PET-OMat-S (machine-learned potential) run on tetragonal Al4P2AsSb in I-4 finished: elastic Debye temperature = 400.2 K
PBEsol run on trigonal Na6OPo2 in P-3m1 finished: elastic Debye temperature = 207.0 K
PBEsol run on TaRu5 in Cmmm finished: elastic Debye temperature = 456.2 K
PBEsol run on rhombohedral AuGeP in R3m finished: elastic Debye temperature = 251.9 K